| Formula | Space group | Case | Functional | Remark | Net spin moment of the cell [μB] | Largest spin moment on one atom [μB] |
|---|---|---|---|---|---|---|
| BaCaAg2As2 | P-3m1 | Pb dopant on an Ag site (Pb_Ag), 1-in-8 replacement | r2SCAN+rVV10 | doubtful: the moment doesn't fit the electron count, so bands are partly filled on this k-mesh | 0.750 | 0.122 |